DFT results

Task: estimate the HSE06 + transition-state theory with r2SCAN prefactors result for a H2 molecule at an interstitial site in amorphous InGaZnO with an In:Ga:Zn ratio of 1:2:1 (averaged over void-adjacent sites) (remark: a learned potential made the glass; not checked against measurements).
Answer: log10 hop frequency per second over the lowest barrier taking H2 to one H bonded to a metal plus a hydroxyl, charge 0, 100 °C 5.1, log10 hop frequency per second over the lowest barrier taking H2 to one H bonded to a metal plus a hydroxyl, charge 0, 250 °C 7.0 and log10 hop frequency per second over the lowest barrier taking H2 to one H bonded to a metal plus a hydroxyl, charge 0, 400 °C 8.0

Task: estimate the r2SCAN with semicore states result for an O atom (bonded to 1 In, 1 Ga and 2 Zn at 1.93 to 2.25 Å) in amorphous indium gallium zinc oxide with an atomic ratio of In:Ga:Zn = 3:1:2 (sample 6, generated by quenching, no defect introduced) (remark: such values missed their lab check; a learned potential made the glass).
Answer: ¹⁷O quadrupole coupling constant (C_Q) 1.57 MHz

Q: What does r2SCAN give for Si substituting for Rh at the (111) coherent twin boundary in cubic metallic rhodium [Fm-3m] (remark: not checked against measurements)?
A: The segregation energy at the site closest to the fault plane (negative = bound) is -0.057 eV and the minimum segregation energy among sites near the fault, negative if attractive is -0.073 eV.

Q: What does PBEsol ΔSCF on HSE06 geometries give for an O atom (bonded to 1 Si at 1.69 Å and 2 Al at 1.76 to 1.91 Å; 2.5 Å from the defect's centre; 1.0 Å into the amorphous Al2O3 from the interface) at an O vacancy with added H (charge +1; 0.3 Å into the amorphous Al2O3 from the interface) in a stack of bilayer of a-Al2O3 on top of a-SiO2 (remark: atoms' shifts narrowly missed their lab check; one small model of the interface; includes a wider rearrangement of the stack)?
A: The ΔEB(O 1s) relative to the same atom in the defect-free system is 1.06 eV, the initial-state part of the defect-induced O 1s BE shift (same atom, with vs. without the defect) is 0.99 eV and the final-state component of the O 1s CLS vs. the same atom in the defect-free cell is 0.07 eV.

Q: What does rev-vdW-DF2 give for WO2I2* dissociation to WO2I* + I* at the (110) surface of tungsten (remark: this method puts whole depositions too far uphill)?
A: The reaction energy relative to isolated adsorbed species, without coadsorbate interactions is -0.01 eV.

Q: What does transition-state theory on rev-vdW-DF2//r2SCAN+rVV10 give for the reaction Hf(NMe2)4 → C8H23HfN4* + H* (by C-H scission; Hf(NMe2)4 = tetrakis(dimethylamido)hafnium) at a full inhibitor layer of aniline (bound by aniline → C6H6N* + ½ H2; 4.3 per nm²) on clean NiAl (110) facet (surface cell area 0.92 nm², p = 10 Pa) (remark: not checked against measurements; a higher saddle may lie on the way; an unconfirmed saddle; the inhibitors move aside, over an unknown barrier; with estimated vibrations)?
A: The base-10 logarithm of the per-site net rate in s⁻¹ at 150 °C, assuming no competing reactions is -36.4, the base-10 logarithm of the per-site net rate in s⁻¹ at 250 °C, assuming no competing reactions is -30.8 and the base-10 logarithm of the per-site net rate in s⁻¹ at 350 °C, assuming no competing reactions is -26.9.

Task: estimate the r2SCAN + SOC result for tetragonal Cu2TlTe2 [I4/mmm] (DFT-r2SCAN optimised crystal structure).
Answer: specific Sharvin conductance, (001) plane 0.116 ×10¹⁵ S/m², specific Sharvin conductance, (100) plane 0.344 ×10¹⁵ S/m², specific Sharvin conductance, (110) plane 0.355 ×10¹⁵ S/m², specific Sharvin conductance, (101) plane 0.334 ×10¹⁵ S/m² and specific Sharvin conductance, (111) plane 0.351 ×10¹⁵ S/m²

Q: What does harmonic transition-state theory on optB88-vdW//rev-vdW-DF2 give for the reaction Al(C2H5)(Cp)* → Al(C2H5)* + (Cp)* on Al/Rh-terminated RhAl(110) (remark: the same calculation in rev-vdW-DF2 missed its lab check on barriers)?
A: The log10 of the rate constant of the forward reaction in s⁻¹ at 200 °C is 11.1, the log10 of the rate constant of the forward reaction in s⁻¹ at 300 °C is 11.5, the log10 of the rate constant of the forward reaction in s⁻¹ at 400 °C is 11.8 and the log10 of the reverse rate constant in s⁻¹ at 300 °C, per site at unit coverages is 10.0.

Q: What does harmonic transition-state theory on optB88-vdW//rev-vdW-DF2 give for the reaction Al(CH3CH(CH2)CH3)2(CH3)* → Al(CH3CH(CH2)CH3)2* + CH3* on Al-terminated Al3Ta(110) (remark: the same calculation in rev-vdW-DF2 missed its lab check on barriers)?
A: The log10 of the reverse rate constant in s⁻¹ at 300 °C, per site at unit coverages is 8.0 and the log₁₀ of the surface reaction probability per collision from the gas phase at 300 °C is 0.0.

Q: What does rev-vdW-DF2//r2SCAN+rVV10 give for pyridine adsorbed on β-Si3N4(0001) surface with OH and NH densities of 6.0 and 6.0 nm⁻², respectively (simulation cell cross-section 1.50 nm²) (remark: not checked against measurements; the slab has a lower form)?
A: The energy of molecular adsorption, with negative values meaning bound is -0.77 eV.

Task: estimate the harmonic transition-state theory on r2SCAN+rVV10//rev-vdW-DF2 result for the RhCl(CO)2* → RhCl(CO)* + CO* step on Si-terminated RhSi(011), MnP prototype, with b < a < c (remark: the same calculation in rev-vdW-DF2 missed its lab check on barriers; it probably has a faster way to split; DFT didn't follow the whole path).
Answer: log10 of the rate constant of the forward reaction in s⁻¹ at 200 °C 7.5, log10 of the rate constant of the forward reaction in s⁻¹ at 300 °C 8.5, log10 of the rate constant of the forward reaction in s⁻¹ at 400 °C 9.3, log10 of the reverse rate constant in s⁻¹ at 300 °C, per site at unit coverages 10.0 and log₁₀ of the surface reaction probability per collision from the gas phase at 300 °C 0.0

Q: What does transition-state theory on optB88-vdW//r2SCAN+rVV10 give for the reaction [CH3O]* + Hf(NMe2)4 → NMe2* + [CH3O]Hf(NMe2)3 (Hf(NMe2)4 = tetrakis(dimethylamido)hafnium) at a full inhibitor layer of trimethoxy(propyl)silane (bound by Si(nPr)(OMe)3 → SiC5H13O2* + CH3O*; 1.3 per nm²) on bare TiSi2(001) in the C54 phase (surface cell area 1.57 nm², p = 10 Pa) (remark: not checked against measurements; a higher saddle may lie on the way; an unconfirmed saddle; the slab has a lower form; with estimated vibrations)?
A: The log10(k/s⁻¹) from the adsorbed state at 250 °C is -3.0.

Q: What does LAK on r2SCAN geometries give for a Ga atom (bonded to 4 O; 3.67 Å from the defect) at an O vacancy holding one H (charge +1; as H on metal; the missing O was bonded to 4 Ga; nearest metals Ga at 1.8 Å, Ga at 2.1 Å, Ga at 2.2 Å, Ga at 2.3 Å and Ga at 3.4 Å) in amorphous Ga2O3 (a-Ga2O3) (remark: such values missed their lab check; a learned potential made the glass)?
A: The ⁷¹Ga quadrupolar coupling constant C_Q is 16.1 MHz.

Task: estimate the ωB97X-D3(BJ) result for the gas-phase reaction Mo(CO)5 + cyclo[NHSiH2NHSiH2] → MoH(cyclo[NSiH2NHSiH2])(CO)5 (second reactant: a molecular model of a silazane ring of two Si; surface modeled: silicon nitride) (remark: a structure keeps a stray imaginary mode).
Answer: ΔrS(298 K, 1 bar) -150.0 J/(mol K) and ΔZPVE from reactants to products -7.9 kJ/mol

Q: What does LAK give for monoclinic La3Ge3Cl2 [C2/m] (r2SCAN-optimized geometry with lattice parameters b < c < a) (remark: without dispersion, so weakly bound layers or chains may lie too far apart)?
A: The vF (Fermi-surface average) is 3.78 ×10⁵ m/s.

Task: estimate the CCSD(T)//ωB97X-D3(BJ) result for the gas-phase dissociative ionization e⁻ + InCl2(OMe) → InCl(OMe) + Cl⁺ + 2 e⁻ (remark: not checked against measurements).
Answer: thermochemical reaction threshold ΔE(0 K) 16.63 eV